Formula	Space group	System	Functional	Remark	Result
zero-bias MIM junction of FE Hf0.5Zr0.5O2(001) (Pca2_1) with Ni(110) on both sides	-	thickness = 8 cation planes, ordered alloy configuration, misfit strain applied to the fcc Ni electrodes, abrupt interfaces and a single domain assumed, polarization w.r.t. nonpolar cubic fluorite	RPBE on r2SCAN+rVV10 geometries	not checked against measurements	normal component of the electric field within the film (negative if directed against the polarisation) 3.1 MV/cm
B-site In substitutional in a freestanding hexagonal BN sheet	-	-	r2SCAN+rVV10	depends on the cell's size; a lower bound, as the guest's own compounds aren't counted; not checked against measurements	E_form (neutral, B-rich, solid In reservoir) 6.74 eV; E_form (neutral, N-rich, solid In reservoir) 4.05 eV
clean (-111)-oriented monoclinic HfO2 surface	-	C atom (bonded to 3 H and C; one of 4 alike) of intact adsorbed Hf(NEtMe)4, areal coverage of 0.76 per square nanometer	PBEsol ΔSCF on r2SCAN+rVV10 geometries	its lab check passed, but had no case like this	C 1s BE (vs. E_vac of the adsorbate-free surface, one-point calibration to experiment) 289.93 eV
benzene adsorbed on bare θ-TaN(0001), ending in Ta	-	intact molecule, surface coverage 1.12 nm^-2	rev-vdW-DF2	the surface is metastable, as it has a lower form	shortest adsorbate–surface C–Ta distance 2.36 Å
Al(CH3CH(CH2)CH3)3Br adsorbed on the Al-terminated Al3Ti(110) surface	-	-	RPBE//rev-vdW-DF2	the same calculation in rev-vdW-DF2 missed its lab check	E_f (vs. Al(s), HBr(g), CH4(g), H2(g)) 8.76 eV
Si(OEt)4 adsorbed on 4H-SiC(0001), with one OH on each top Si atom	-	coverage 0.56 per nm², intact	r2SCAN+rVV10	an idealized termination	closest H···O hydrogen-bonding contact, surface O-H as donor 1.91 Å; largest change in C–O bond distance upon adsorption 0.012 Å
a single O adatom on bare TiN(111), ending in Ti	-	-	rev-vdW-DF2	the program warned about an electronic state	nearest-neighbour distance to Ti at the saddle point for the most facile hop 1.89 Å; height h at the TS of the most favorable hop, above the top atom of the clean surface 1.28 Å; q_Bader at the saddle point of the easiest hop -1.18 e; magnitude of the adatom's Hirshfeld spin moment at the transition state of the lowest-barrier hop 0.00 Bohr magnetons
the gas-phase ion-pair formation e⁻ + AlH(OH) → Al(OH)⁺ + H⁻ + e⁻	-	-	B2GP-PLYP-D3(BJ)//ωB97X-D3(BJ)	not checked against measurements	0 K thermochemical threshold energy 9.80 eV
a-InGaZnO (In:Ga:Zn = 4:2:3)	-	O atom (neighbours In at 2.09 Å (which has 5 O), In at 2.12 Å (5 O), In at 2.20 Å (6 O); H at 2.30 Å; 2.3 Å from the defect) at interstitial H (charge -1; as H on metal; nearest metals Zn at 1.6 Å, In at 1.9 Å, In at 2.4 Å, In at 3.1 Å and In at 3.2 Å)	r2SCAN ΔSCF	not checked against measurements; a learned potential made the glass; usually not the lowest form at this charge; includes a lasting rearrangement of the glass; without the cell's charged background, about 0.2 eV higher per unit of positive charge	ΔBE(O 1s) relative to the O mean in the defect-free film -0.84 eV
amorphous InGaZnO4	-	O atom (bonded to 2 In and 1 Ga at 1.79 to 2.18 Å), defect-free, quenched sample 7	r2SCAN with semicore states	such values missed their lab check; a learned potential made the glass	¹⁷O quadrupole coupling constant (C_Q) 3.59 MHz
elementary step Co(C2H5)Cl* → Co(C2H4)Cl* + H* at the Al/Co-terminated (110) surface of CoAl	-	-	RPBE//rev-vdW-DF2	the program warned about an electronic state; the barrier may be too low, as DFT didn't follow the whole path	energy barrier for the surface reaction from the adsorbed initial state 0.82 eV
porous OSG low-k dielectric (SiCOH) with Si:CH3 = 3:2 (represented by Si27C18O45H54)	-	one Kr atom, closest guest–host pair Kr···H at 2.95 Å, in one cell's bottleneck centred 2.49 Å from the nearest atom of the glass without the guest	rev-vdW-DF2 on r2SCAN+rVV10 geometries	not checked against measurements; the glass is a bond-switching model	percolation barrier for permeation through the glass, measured from the free gas -0.06 eV; overall diffusion barrier along the optimal minimum-energy path (MEP) through the glass, referenced to the lowest-energy site 0.16 eV
Ru(0001), with a quarter layer of O in hcp hollows (2×2)	-	surface Ru atom (bonded to H and 9 Ru, and to 2 B of the adsorbate; 1.1 Å below the adsorbate-free surface's top heavy atom) beside reacted B2H6 (split into B2H5 (on Ru) and H (on Ru)), coverage 0.99 per nm²	r2SCAN+rVV10	other products may be lower	ruthenium–hydrogen bond length 1.78 Å; smallest bond length d(Ru–Ru) 2.65 Å; largest bond length d(Ru–Ru) 2.75 Å; substrate–adsorbate bond distance d(Ru–B) 2.18 Å
a-InGaZnO (In:Ga:Zn = 1:3:6)	-	H atom (neighbours Zn at 1.74 Å (which has 3 O), Zn at 1.75 Å (3 O); nearest O at 2.42 and 2.45 Å) with the most spin in its sphere at interstitial H (charge 0; as H on metal; nearest metals Zn at 1.7 Å, Zn at 1.7 Å, Ga at 2.8 Å, Zn at 2.8 Å and Zn at 3.1 Å)	r2SCAN meta-GGA	a learned potential made the glass; the structure isn't a minimum in HSE06; this form is never the stable one in HSE06	isotropic part of the ¹H hyperfine tensor 645 MHz; smallest-magnitude principal value of the ¹H hyperfine tensor 643 MHz; ¹H A-tensor principal value (middle by absolute value) 644 MHz; principal ¹H hyperfine coupling constant of greatest magnitude 649 MHz
5-layer stack of WSe2 in AbA CaC BcB AbA BaB stacking	-	anion positions in capital letters, lowest atomic plane first	r2SCAN+rVV10	not checked against measurements	change in average atomic-site electrostatic potential from layer 4 to layer 5 (numbered from the bottom up) -6.8 mV; number of electrons transferred per unit area from layer 4 to layer 5 above it 0.11 ×10¹² cm⁻²
scission of TiBr4* into TiBr3* and Br* on γ-TiAl(110) terminated by Al	-	-	RPBE//rev-vdW-DF2	this method puts whole depositions too far uphill; may include the slab's own magnetism	reaction energy at infinite separation of the adsorbed species 0.10 eV
water-induced Ge–H bond rupture in GeH(SiH3)F–H, a cluster model for SiGe, in aqueous solution	-	associative pathway in pure water, 3 extra explicit H2O	ωB97M-V/SMD//B3LYP-D4	this method missed its lab check; no saddle was found, so a constrained structure stands in for it	ΔE‡_el (separated reactants → TS1, Ge-O bond formation) -16.4 kJ mol⁻¹
bare TiSi2 (001) substrate (C54 phase)	-	N atom (bonded to 3 F, and to Ti of the surface) of intact adsorbed NF3, areal coverage of 0.64 per square nanometer	PBEsol ΔSCF on r2SCAN+rVV10 geometries	not checked against measurements; the thin slab distorts; the surface is metastable, as it has a lower form; at best metastable, as a reacted form is lower	ΔBE(N 1s) vs. N bonded to 3 F in gas-phase NF3, after adding the work function Φ of the adsorbate-free surface -5.32 eV
gas-phase reaction AlCl3(NMe3) → AlCl3 + NMe3	-	-	a collision-limit estimate on ωB97M-V//PBE0-D3(BJ)	not checked against measurements	log10 k∞ (s⁻¹), upper bound, 200 °C -1.4; log10 k∞ (s⁻¹), upper bound, 300 °C 2.1; log10 k∞ (s⁻¹), upper bound, 400 °C 4.6
H2O2 + SiH2(OH)(SiH2PH2) → H2O + SiH2(OH)(OSiH2PH2) (in water)	-	solutes in molecular (undissociated) form, 1 M in pure water, implicit solvation only	ωB97M-V/C-PCM//B3LYP-D4	checked against only a few measurements	Gibbs free energy change for the reaction at 25 °C -538.6 kJ mol⁻¹
amorphous TiO2 with 4.1 OH per nm²	-	reaction O-H* + MoCl5 → O-MoCl4* + HCl at a full inhibitor layer of 3-hexyne (bound by hexyne + H* → C6H11*; 2.7 per nm²), less one molecule per cell,, 1.46 nm² cell, gas at 10 Pa	transition-state theory on HSE06-D3(BJ)//r2SCAN+rVV10	not checked against measurements; an unconfirmed saddle; its electronic state is in doubt; one patch of a glass that a learned potential made; the separated products may be too high; with estimated vibrations	base-10 logarithm of the per-site net rate in s⁻¹ at 250 °C, assuming no competing reactions 2.6; base-10 logarithm of the per-site net rate in s⁻¹ at 400 °C, assuming no competing reactions 2.7; base-10 logarithm of the per-site net rate in s⁻¹ at 550 °C, assuming no competing reactions 2.3
a-InGaZnO (In:Ga:Zn = 4:1:1)	-	Ga atom (bonded to 4 O at 1.83 to 1.86 Å), melt-quench model no. 3, without defects	r2SCAN with semicore states	such values missed their lab check; a learned potential made the glass	⁷¹Ga quadrupolar coupling constant C_Q -17.5 MHz
W	Im-3m	(7 7 -2) surface, unreconstructed, vicinal to (110)	LDA on rescaled PBEsol geometries	not checked against measurements	surface energy 3.90 J m-2
near-interface oxygen vacancy in a-Al2O3/a-InGa3Zn2O8	-	6.7 Å into the amorphous InGa3Zn2O8 from interface 2, total charge 0, reaction: the O vacancy + H2 → 2 H on its cations	RPBE	one path at one site in one model; not checked against measurements	forward barrier height 1.16 eV; reverse energy barrier 0.69 eV; energy of the final state relative to the initial state 0.47 eV
gas-phase dissociative ionization e⁻ + BMe2Cl → BMeCl + CH3⁺ + 2 e⁻	-	-	B2GP-PLYP-D3(BJ)//ωB97X-D3(BJ)	not checked against measurements	0 K thermochemical threshold energy 14.16 eV
gas-phase reaction Co(acac)(CO)2 → Co(acac)(CO) + CO	-	acac: acetylacetonato	r2SCAN-D4//PBE0-D3(BJ)	this method missed its lab check; a ground state's spin is unsure	ΔH_diss(298 K) of the bond 118.0 kJ mol⁻¹
OH- and H-passivated Si(100)-(2×1) with one of each on every dimer and the OH groups lined up on a single side of the row	-	reaction MoO2Cl2 → MoOCl2(H)* + O* (in which the surface's Si-Si bond parts, with what it took from the surface in brackets), surface cell area 1.18 nm², p = 10 Pa	transition-state theory on r2SCAN+rVV10	this method missed its lab check on sticking probabilities; other bonds change too; with estimated vibrations	base-10 logarithm of the per-site net rate in s⁻¹ at 150 °C, assuming no competing reactions -4.4; base-10 logarithm of the per-site net rate in s⁻¹ at 250 °C, assuming no competing reactions -3.8; base-10 logarithm of the per-site net rate in s⁻¹ at 350 °C, assuming no competing reactions -3.4; base-10 logarithm of the per-site net rate in s⁻¹ at 450 °C, assuming no competing reactions -3.0
Mo substituting for Al at the Σ3 (111)[1-10] symmetric tilt grain boundary in CsCl-type NiAl	-	one solute atom per 0.57 nm²	RPBE	not checked against measurements	effect of solute on work of separation, per solute atom, Rice-Wang (positive = cohesion-enhancing, negative = embrittling), ground-state solute site on either fracture surface -0.04 eV
reaction Rh(Me-amd)* → Rh* + Me-amd* on Al/Rh-terminated RhAl(110)	-	Me-amd: N,N'-dimethylacetamidinate	RPBE//rev-vdW-DF2	this method puts whole depositions too far uphill	reaction energy at infinite separation of the adsorbed species -0.28 eV
aqueous cleavage of the Si-O bond of Si-OH at a corner of the cage Si4O6, whose other corners bear H (a cluster model of SiO2) by HF	-	3 additional explicit water molecules, 1 M etchant, associative mechanism	ωB97M-V/SMD//B3LYP-D4	this method missed its lab check	electronic energy of the entrance-channel complex relative to the separated-reactant asymptote -27.3 kJ mol⁻¹; ΔE‡_el (separated reactants → TS1, Si-F bond formation) -12.9 kJ mol⁻¹; Eel(INT1, adduct) − Eel(separated reactants) -43.1 kJ mol⁻¹; second-step (H transfer) transition-state electronic energy relative to the reactants at infinite separation -27.2 kJ mol⁻¹; electronic energy of the second reaction intermediate (adduct) measured from the reactants at infinite separation -41.7 kJ mol⁻¹; electronic energy change from the separated reactants to the third transition state, in which a new Si–O bond is formed -23.4 kJ mol⁻¹
OH-terminated amorphous SiO2 (4.1 OH nm⁻²)	-	etch step (*O)3SiF + H2O(g) + H2O(g) → (*O)2SiF(OH) + *OH + H2O(g) (H2O breaking the Si-O back bond, with a second H2O as the proton's relay), Si site with initial bond lengths Si-F 1.58 Å and Si-O 1.60, 1.61, 1.63 Å, breaking the 1.61 Å bond, 1.45 nm² cell	RPBE//r2SCAN+rVV10	r2SCAN+rVV10 missed its lab check on barriers; a higher saddle may lie on the way; one patch of a glass that a learned potential made; one site of one small amorphous model; other bonds change too; the reference surface relaxed to a lower form; the surface is metastable, as it has a lower form	barrier height ΔE‡ above the adsorbed pre-reaction complex 0.90 eV; ETS (relative to separated reactants) 0.45 eV; reverse activation energy relative to the adsorbed products 1.85 eV
Ni monomer on Ir(111)	-	-	RPBE	the same calculation in r2SCAN+rVV10 missed its lab check on metal adatoms; functionals disagree on its spin	adatom adsorption energy E_ads (gas-phase atom as zero, negative if bound) -3.512 eV